First-principles data

Formula  System  Functional  Remark  Result
non-crystalline In–Ga–Zn oxide with [In]:[Ga]:[Zn] = 1:4:1  Ga atom (bonded to 4 O; 3.98 Å from the defect) at an O vacancy (charge +2; the missing O was bonded to 2 Ga and 1 Zn; nearest metals Ga at 1.6 Å, Ga at 2.4 Å, Zn at 2.7 Å, Ga at 3.0 Å and Ga at 3.5 Å)  LAK on r²SCAN geometries  such values missed their lab check; a learned potential made the glass; includes a lasting rearrangement of the glass  ⁷¹Ga quadrupole coupling constant (C_Q) 13.7 MHz
a-Ga-Zn-O (cation ratio Ga:Zn = 1:1)  Ga atom (bonded to 4 O; 3.30 Å from the defect) at an O vacancy holding two H (charge 0; as two H on metals; the missing O was bonded to 2 Ga and 1 Zn; nearest metals Ga at 1.8 Å, Ga at 2.1 Å, Zn at 2.1 Å, Ga at 3.5 Å and Zn at 3.7 Å)  LAK on r²SCAN geometries  such values missed their lab check; a learned potential made the glass  ⁷¹Ga quadrupole coupling constant (C_Q) 23.3 MHz
a-Ga-Zn-O (cation ratio Ga:Zn = 2:1)  Ga atom (bonded to 4 O; 3.65 Å from the defect) at an O vacancy (charge 0; the missing O was bonded to 2 Ga and 1 Zn; nearest metals Ga at 1.4 Å, Ga at 1.6 Å, Zn at 2.4 Å, Ga at 3.1 Å and Ga at 3.3 Å)  r2SCAN meta-GGA  such values missed their lab check; a learned potential made the glass  ⁷¹Ga quadrupole coupling constant (C_Q) 13.7 MHz; asymmetry ηQ of the quadrupole coupling tensor 0.75
a-In-Ga-O (cation ratio In:Ga = 1:2)  Ga atom (bonded to 4 O at 1.82 to 1.86 Å), pristine structure from quench run 7  HSE06 on r²SCAN geometries  such values missed their lab check; a learned potential made the glass  ⁷¹Ga quadrupole coupling constant (C_Q) 12.7 MHz
amorphous Ga-Zn oxide (Ga:Zn = 1:5)  Ga atom (bonded to 4 O; 3.63 Å from the defect) at an O vacancy with one H 2.5 Å away (charge -1; as H on metal; the missing O was bonded to 1 Ga and 3 Zn; the metals nearest to the vacant site are Ga at 1.6 Å, Zn at 1.6 Å, Zn at 1.7 Å, Zn at 2.5 Å and Ga at 3.2 Å)  r2SCAN meta-GGA  such values missed their lab check; a learned potential made the glass; metals trap two of the electrons, and in HSE06 such forms are almost never as stable as charge +1  ⁷¹Ga quadrupole coupling constant (C_Q) -18.1 MHz; asymmetry ηQ of the quadrupole coupling tensor 0.65
non-crystalline In–Ga–Zn oxide with [In]:[Ga]:[Zn] = 2:3:1  Ga atom (bonded to 5 O; 3.05 Å from the defect) at an O vacancy (charge +2; the missing O was bonded to 1 In and 2 Ga; nearest metals Ga at 2.3 Å, Ga at 2.4 Å, In at 2.6 Å, Zn at 2.8 Å and Ga at 3.1 Å)  LAK on r²SCAN geometries  such values missed their lab check; a learned potential made the glass; includes a lasting rearrangement of the glass  ⁷¹Ga quadrupole coupling constant (C_Q) 15.1 MHz
non-crystalline In–Ga–Zn oxide with [In]:[Ga]:[Zn] = 3:2:1  Ga atom (bonded to 5 O; 3.75 Å from the defect) at an O vacancy holding one H (charge -1; as H on metal; the missing O was bonded to 2 In and 1 Ga; nearest metals Ga at 1.9 Å, In at 2.3 Å, In at 2.3 Å, In at 3.3 Å and In at 3.5 Å)  HSE06 on r²SCAN geometries  such values missed their lab check; a learned potential made the glass; it may ionize in a larger cell; metals trap two of the electrons, and in HSE06 such forms are almost never as stable as charge +1; the sign means little, as η is near 1  ⁷¹Ga quadrupole coupling constant (C_Q) 16.3 MHz
a-In-Ga-O (cation ratio In:Ga = 1:5)  Ga atom (bonded to 4 O; 3.78 Å from the defect) at an O vacancy holding one H (charge -1; as H on metal; the missing O was bonded to 1 In and 2 Ga; nearest metals In at 1.8 Å, Ga at 2.0 Å, Ga at 2.2 Å, Ga at 3.3 Å and Ga at 3.5 Å)  LAK on r²SCAN geometries  such values missed their lab check; a learned potential made the glass; metals trap two of the electrons, and in HSE06 such forms are almost never as stable as charge +1  ⁷¹Ga quadrupole coupling constant (C_Q) 22.4 MHz
a-In-Ga-O (cation ratio In:Ga = 2:1)  Ga atom (bonded to 4 O; to 5 O without the defect; 2.92 Å from the defect) at interstitial H (charge +1; as a hydroxyl; nearest metals In at 2.5 Å, In at 2.6 Å, In at 2.8 Å, Ga at 2.9 Å and In at 3.0 Å)  HSE06 on r²SCAN geometries  such values missed their lab check; a learned potential made the glass; includes a lasting rearrangement of the glass  ⁷¹Ga quadrupole coupling constant (C_Q) -18.3 MHz
amorphous Ga-Zn oxide (Ga:Zn = 5:1)  Ga atom (bonded to 4 O at 1.78 to 1.87 Å), defect-free, quenched sample 5  HSE06 on r²SCAN geometries  such values missed their lab check; a learned potential made the glass; the sign means little, as η is near 1  ⁷¹Ga quadrupole coupling constant (C_Q) -17.0 MHz
non-crystalline In–Ga–Zn oxide with [In]:[Ga]:[Zn] = 1:3:6  Ga atom (bonded to 4 O; 2.55 Å from the defect) at an O vacancy (charge +2; the missing O was bonded to 1 Ga and 2 Zn; nearest metals Zn at 2.3 Å, Zn at 2.4 Å, Ga at 2.5 Å, Zn at 2.9 Å and Ga at 3.0 Å)  LAK on r²SCAN geometries  such values missed their lab check; a learned potential made the glass  ⁷¹Ga quadrupole coupling constant (C_Q) 25.6 MHz
non-crystalline In–Ga–Zn oxide with [In]:[Ga]:[Zn] = 1:3:2  Ga atom (bonded to 4 O; 3.96 Å from the defect) at interstitial H (charge +1; as a hydroxyl; nearest metals Zn at 2.4 Å, In at 2.5 Å, Zn at 2.6 Å, Ga at 2.8 Å and Zn at 3.5 Å)  LAK on r²SCAN geometries  such values missed their lab check; a learned potential made the glass  ⁷¹Ga quadrupole coupling constant (C_Q) 15.9 MHz
non-crystalline In–Ga–Zn oxide with [In]:[Ga]:[Zn] = 1:2:1  Ga atom (bonded to 4 O at 1.82 to 1.85 Å), pristine structure from quench run 7  r2SCAN meta-GGA  such values missed their lab check; a learned potential made the glass  ⁷¹Ga quadrupole coupling constant (C_Q) -11.7 MHz; asymmetry ηQ of the quadrupole coupling tensor 0.89
amorphous Ga2O3  Ga atom (bonded to 5 O at 1.90 to 2.02 Å), pristine structure from quench run 7  HSE06 on r²SCAN geometries  such values missed their lab check; a learned potential made the glass  ⁷¹Ga quadrupole coupling constant (C_Q) 13.5 MHz
non-crystalline In–Ga–Zn oxide with [In]:[Ga]:[Zn] = 1:1:2  Ga atom (bonded to 4 O; to 5 O without the defect; 2.48 Å from the defect) at an O vacancy (charge 0; the missing O was bonded to 1 In, 1 Ga and 2 Zn; nearest metals Zn at 1.8 Å, In at 1.9 Å, Zn at 1.9 Å, Ga at 2.5 Å and Zn at 3.4 Å)  r2SCAN meta-GGA  such values missed their lab check; a learned potential made the glass  ⁷¹Ga quadrupole coupling constant (C_Q) -18.5 MHz; asymmetry ηQ of the quadrupole coupling tensor 0.75
a-In-Ga-O (cation ratio In:Ga = 1:1)  Ga atom (bonded to 5 O; 3.59 Å from the defect) at an O vacancy (charge 0; the missing O was bonded to 2 In and 2 Ga; nearest metals Ga at 1.3 Å, In at 1.9 Å, In at 2.2 Å, Ga at 2.6 Å and Ga at 3.6 Å)  LAK on r²SCAN geometries  such values missed their lab check; a learned potential made the glass  ⁷¹Ga quadrupole coupling constant (C_Q) -20.5 MHz
amorphous Ga-Zn oxide (Ga:Zn = 1:2)  Ga atom (bonded to 6 O; 3.46 Å from the defect) at an O vacancy holding one H (charge -1; as H on metal; the missing O was bonded to 2 Ga and 1 Zn; nearest metals Zn at 1.8 Å, Ga at 1.9 Å, Ga at 2.1 Å, Zn at 2.7 Å and Ga at 3.4 Å)  LAK on r²SCAN geometries  such values missed their lab check; a learned potential made the glass; metals trap two of the electrons, and in HSE06 such forms are almost never as stable as charge +1  ⁷¹Ga quadrupole coupling constant (C_Q) -14.9 MHz
amorphous In-Ga-Zn oxide (In:Ga:Zn = 5:1:6)  Ga atom (bonded to 4 O at 1.80 to 1.85 Å), defect-free, quenched sample 7  HSE06 on r²SCAN geometries  such values missed their lab check; a learned potential made the glass  ⁷¹Ga quadrupole coupling constant (C_Q) -9.3 MHz
reduced-density amorphous InGaZnO4 (ρ = 5.24 g cm⁻³)  Ga atom (bonded to 4 O; 3.33 Å from the defect) at an O vacancy holding one H (charge -1; as H on metal; the missing O was bonded to 2 In and 1 Zn; nearest metals In at 1.5 Å, In at 1.8 Å, Zn at 2.1 Å, Ga at 3.3 Å and Zn at 3.5 Å)  HSE06 on r²SCAN geometries  such values missed their lab check; a learned potential made the glass; it may ionize in a larger cell; metals trap two of the electrons, and in HSE06 such forms are almost never as stable as charge +1  ⁷¹Ga quadrupole coupling constant (C_Q) 26.7 MHz